Calculated properties

## HfSiO4 (I41/amd), Ga on Hf's site
r2SCAN meta-GGA results
nearest-neighbour distance dNN of Ga (neighbour: O), charge -3: 2.29 Å
off-centre displacement of the Ga atom at charge -3: 0.00 Å

## B-Nb₂O₅, Ga_Nb center
DD-RSH-CAM results
nearest-neighbour distance dNN of Ga (neighbour: O), charge 0: 1.84 Å
off-centre displacement of the Ga atom at charge 0: 0.24 Å
nearest-neighbour distance dNN of Ga (neighbour: O), charge -1: 1.94 Å
off-centre displacement of the Ga atom at charge -1: 0.20 Å
nearest-neighbour distance dNN of Ga (neighbour: O), charge -2: 1.89 Å
off-centre displacement of the Ga atom at charge -2: 0.12 Å

## Dy₂O₃ (No. 206), Ga_Dy center, lattice site of multiplicity 8 and Wyckoff letter a, bonded to 6 O, bond lengths averaging 2.28 Å
HSE06 hybrid DFT results
nearest-neighbour distance dNN of Ga (neighbour: O), charge +2: 1.89 Å
off-centre displacement of the Ga atom at charge +2: 0.38 Å
nearest-neighbour distance dNN of Ga (neighbour: O), charge 0: 2.08 Å
off-centre displacement of the Ga atom at charge 0: 0.01 Å
nearest-neighbour distance dNN of Ga (neighbour: O), charge -2: 2.49 Å
off-centre displacement of the Ga atom at charge -2: 0.02 Å

## Pb₂ZrTiO₆ (No. 160), Ga_Pb center, lattice site of multiplicity 3 and Wyckoff letter a, bonded to 9 O, bond lengths averaging 2.77 Å
HSE06 hybrid DFT results
nearest-neighbour distance dNN of Ga (neighbour: O), charge +1: 1.88 Å
off-centre displacement of the Ga atom at charge +1: 1.38 Å
nearest-neighbour distance dNN of Ga (neighbour: O), charge -1: 2.14 Å
off-centre displacement of the Ga atom at charge -1: 0.26 Å

## alpha-TeO₂, Ga_Te center
r2SCAN meta-GGA results
nearest-neighbour distance dNN of Ga (neighbour: O), charge -1: 1.82 Å
off-centre displacement of the Ga atom at charge -1: 0.51 Å
nearest-neighbour distance dNN of Ga (neighbour: O), charge -3: 1.80 Å
off-centre displacement of the Ga atom at charge -3: 0.50 Å

## cubic Sc2O3 (Ia-3), Ga on Sc's site, on the 8a site with 6 O neighbours at a mean 2.12 Å
r2SCAN meta-GGA results
nearest-neighbour distance dNN of Ga (neighbour: O), charge 0: 2.03 Å
off-centre displacement of the Ga atom at charge 0: 0.00 Å
nearest-neighbour distance dNN of Ga (neighbour: O), charge -2: 2.34 Å
off-centre displacement of the Ga atom at charge -2: 0.25 Å

## HfZrO4 (P-1), Ga on Zr's site, an ordered alloy
DD-RSH-CAM results
nearest-neighbour distance dNN of Ga (neighbour: O), charge -3: 2.08 Å
off-centre displacement of the Ga atom at charge -3: 0.18 Å

## ferroelectric LiNbO3 (R3c), Ga on Nb's site
r2SCAN meta-GGA results
nearest-neighbour distance dNN of Ga (neighbour: O), charge -2: 1.93 Å
off-centre displacement of the Ga atom at charge -2: 0.04 Å

## tetragonal rutile SnO₂, Ga_Sn center
r2SCAN meta-GGA results
nearest-neighbour distance dNN of Ga (neighbour: O), charge +1: 1.87 Å
off-centre displacement of the Ga atom at charge +1: 0.31 Å
nearest-neighbour distance dNN of Ga (neighbour: O), charge 0: 1.93 Å
off-centre displacement of the Ga atom at charge 0: 0.14 Å

## monoclinic ZrO₂ (No. 14), Ga_Zr center
r2SCAN meta-GGA results
remark: this charge state isn't settled
nearest-neighbour distance dNN of Ga (neighbour: O), charge -2: 1.95 Å
off-centre displacement of the Ga atom at charge -2: 0.19 Å

## MgAl₂O₄ spinel, Ga_Mg center
HSE06 hybrid DFT results
nearest-neighbour distance dNN of Ga (neighbour: O), charge 0: 2.00 Å
off-centre displacement of the Ga atom at charge 0: 0.00 Å
nearest-neighbour distance dNN of Ga (neighbour: O), charge -1: 2.13 Å
off-centre displacement of the Ga atom at charge -1: 0.01 Å

## ferroelectric LiTaO₃ (No. 161), Ga_Li center
HSE06 hybrid DFT results
nearest-neighbour distance dNN of Ga (neighbour: O), charge +2: 1.94 Å
off-centre displacement of the Ga atom at charge +2: 0.14 Å
nearest-neighbour distance dNN of Ga (neighbour: O), charge 0: 2.24 Å
off-centre displacement of the Ga atom at charge 0: 0.42 Å